Formula, Case, Functional, Remark, Result
PO adspecies on the Si termination of NiSi₂(111), -, r2SCAN+rVV10//rev-vdW-DF2, the same calculation in rev-vdW-DF2 missed its lab check, formation energy w.r.t. H₂O(g) + PH₃(g) + H₂(g) -1.07 eV
F-precovered Mo(110) (10.7 F per nm²) with adsorbed CH₃CH₂O, surface cell area 1.12 nm², rev-vdW-DF2, this method missed its lab check on clean surfaces; the layer has a lower arrangement that the search missed, formation energy w.r.t. CH₄(g) + H₂O(g) + H₂(g) -0.11 eV; ΔΔE_ads vs. clean surface (positive = weaker binding) 0.05 eV
interstitial O₂ in amorphous InGaZnO_x (In:Ga:Zn = 1:3:6), "next to a void, where at charge 0 it settles as triplet-state O₂, both O atoms lacking metal bonds, Fermi level at the bottom of the conduction band, O₂ gas as the reference state", HSE06 (relaxed in HSE06), "a learned potential made the glass; not checked against measurements, and a related check on crystals missed; without dispersion; one site in one model", defect formation energy E^f[X^q] for q = 0 0.99 eV
interstitial O in amorphous InGaZnO4 of low density (5.53 g/cm³), "at a site where it rests at charge 0 as a peroxide ion, with O bonded to Ga at 1.87 Å, Zn at 1.95 Å, and O bonded to Zn at 1.96 Å, Zn at 2.19 Å, Fermi level at the conduction band minimum, against ½O2", HSE06 hybrid DFT, "a learned potential made the glass; not checked against measurements, and a related check on crystals missed; one site in one model", defect formation energy E^f[X^q] for q = -2 -0.97 eV